| crystal | symmetry | case | functional | remark | result | measured |
|---|---|---|---|---|---|---|
| TaCu2In | Fm-3m | +2% biaxial strain in the (110) plane | DFT (PBEsol) | - | min. optical phonon freq. at Γ (imag. as negative) 119.4 cm^-1 | - |
| In₄BiSb₃ | P4̄3m | - | DFT (PBEsol) | without LO-TO splitting | highest phonon wavenumber at q = 0 (without LO–TO splitting) 167 cm^-1 | - |
| Zn2HfO4 | C2/m | +0.5% biaxial strain in the (010) plane | r2SCAN+D3(BJ)-ATM | - | calculated VBM–CBM gap 3.31 eV | - |
| Cd2B | P-3m1 | - | DFT (LDA) | - | atomic volume 15.5 Å^3/atom | - |
| KNa₂TlBrCl₃ | Pm | (001) biaxial strain, ε = +1.5% | DFT (PBEsol) | - | min. optical phonon freq. at Γ (imag. as negative) 46.64 cm^-1 | - |
| TiSe | P6₃/mmc | uniaxially strained by +1% along [0001] | DFT (r2SCAN) | without LO-TO splitting | highest phonon wavenumber at q = 0 (without LO–TO splitting) 260 cm^-1 | - |
| V3Ru | Immm | - | DFT (r2SCAN) | without LO-TO splitting | highest phonon wavenumber at q = 0 (without LO–TO splitting) 318 cm^-1 | - |
| Hf₃Al₂B₄ | R32 | uniaxially strained by +0.8% along [11̄00] | DFT (r2SCAN) | - | lattice parameter a 6.024 Å; c-axis lattice parameter 10.75 Å; density 9.378 g cm⁻³; mean distance to the closest neighbouring atom 2.106 Å; shortest center-to-vertex distance in the B coordination polyhedron 1.785 Å; longest center-to-vertex distance in the B coordination polyhedron 1.791 Å | - |
| RuPd₂NiGe₂ | P4̄m2 | - | PET-OMat-S (machine-learned potential) | - | min. optical phonon freq. at Γ (imag. as negative) 68.75 cm^-1 | - |
| YGaO₃ | R32 | - | hybrid DFT (HSE06) | - | calculated VBM–CBM gap 4.95 eV | - |
| Na₂Bi₂O₂SSe | P4mm | uniaxially strained by +0.75% along [001] | hybrid DFT (HSE06) | - | calculated E_g (direct) 2.102 eV | - |
| Hg₃Be₅S₅Se₃ | P3m1 | - | PET-MAD-S 1.6 (machine-learned potential) | without LO-TO splitting | highest phonon wavenumber at q = 0 (without LO–TO splitting) 626 cm^-1 | - |
| YAlO₂S | P4mm | - | hybrid DFT (HSE06) | - | calculated E_g (direct) 4.669 eV | - |
| ScSe | P6̄m2 | - | DFT (r2SCAN) | - | density 4.986 g cm⁻³; mean distance to the closest neighbouring atom 2.761 Å; lattice parameter a 3.667 Å; c-axis lattice parameter 3.545 Å; min. NN distance for Sc 2.761 Å | - |
| SnFe3Ge2 | P6/mmm | -1% uniaxial strain along [11-20] | BEEF-vdW | - | atomic volume 15.6 Å^3/atom | - |
| Pt₂B | Pnnm | - | r2SCAN-L | - | atomic volume 13.4 Å^3/atom | - |
| CoPt₃ | C2/m | - | mBEEF | doubtful: the run may have ended in a false, metastable or unconverged electronic or spin state | near-Fermi-level density of states (DOS, window half-width ≈ 0.2 eV) 0.955 states/eV per atom; average band velocity magnitude at E_F 3.777 10⁵ m/s; near-E_F spin polarization -22.72 %; maximum local spin moment 2.223 μ_B | CoPt3 (Cu3Au type, Pm-3m): ordered moment = 1.64 μB (for Co, atomically ordered) |
| ilmenite-type MgGeO₃ | R3̄ | +3% equibiaxial strain in (101̄0), other strain components zero | hybrid DFT (HSE06) | - | mean distance to the closest neighbouring atom 1.917 Å; shortest center-to-vertex distance in the Mg coordination polyhedron 2.044 Å; longest center-to-vertex distance in the Mg coordination polyhedron 2.287 Å | - |
| Cs₂H₂FCl₃ | Fmm2 | uniaxially strained by +2.4% along [100] | DFT (PBEsol) | without LO-TO splitting | highest phonon wavenumber at q = 0 (without LO–TO splitting) 2609 cm^-1 | - |
| NaRhF6 | R-3 | - | DFT (r2SCAN) | - | near-Fermi-level density of states (DOS, window half-width ≈ 0.2 eV) 0.689 states/eV per atom; near-E_F spin polarization -100 %; maximum local spin moment 1.099 μ_B | - |
| RuGaGe | F4̄3m | - | hybrid DFT (HSE06) | - | B_0 146 GPa | - |
| anti-K2NiF4-type Ca₄Bi₂O | - | +1.5% [100]/[001] shear strain | LDA (VWN) | - | calculated E_g (direct) 1.047 eV | - |
| ZrNiCuAl | P-3m1 | - | DFT (PBEsol) | without LO-TO splitting | highest phonon wavenumber at q = 0 (without LO–TO splitting) 343 cm^-1 | - |
| Pb₃Mg₂S₃Se₂ | R3m | - | DFT (PBEsol) | - | min. optical phonon freq. at Γ (imag. as negative) 36.26 cm^-1 | - |